α-cristobalite SiO2(101) with 4.9 single silanols per nm², C atom (bonded to 3 H and O; one of 5 alike) of intact adsorbed Ta(OMe)5, coverage 0.61 per nm² by r²SCAN on r²SCAN+rVV10 geometries -> Bader charge of C (ground state) 0.53 e, Bader charge of C (with the core hole, counting its charge) -0.54 e, adsorbate's gain of Bader electrons with the core hole (which overstates the charge transfer) 0.06, range of the initial-state C 1s shifts over the like atoms (highest less lowest) 0.41 eV
hydroxylated rutile SnO2(110) slab, 4.7 terminal OH and 4.7 μ-OH per nm², In atom (in CH3In; bonded to C, and to 4 O of the surface) of the adsorbed product of the step O-H* + O-InMe2* → (O)2InMe* + CH4 (earlier: InMe3 binds at O-H and loses Me as CH4), coverage 0.78 per nm² by PBEsol ΔSCF on r²SCAN+rVV10 geometries (remark: not checked against measurements; the product may have lower forms) -> core-level In 3d5/2 binding-energy shift (relative to In bonded to 3 C in gaseous InMe3) -0.36 eV
cubic aluminum phosphide, F at an interstitial site, charge -1, no free-carrier scattering, 1e20 defects/cm³ by HSE06 (partly with r²SCAN force constants) + T-matrix and Boltzmann transport (remark: the same calculation in r2SCAN missed its lab check on dopants that give free carriers; the defect's scattering is probably a little low; rough, as an atom is too loosely held to be harmonic) -> lattice thermal conductivity at 200 K 58.6 W/(m K), lattice thermal conductivity at 400 K 34.9 W/(m K), lattice thermal conductivity at 600 K 25.6 W/(m K)
transition state for H diffusion into Pt(111), the most weakly bound atom of an adsorbed layer of 10.6 H atoms/nm² (5 per cell), with the others left on the surface, between its most stable site up to 2.15 Å deep and that 2.15 to 4.3 Å deep by rev-vdW-DF2 -> height of H above the clean surface's top atoms -2.29 Å, distance from H to the nearest Pt 1.73 Å, distance from H to the nearest other H of the layer 3.30 Å, Bader charge of H 0.00 e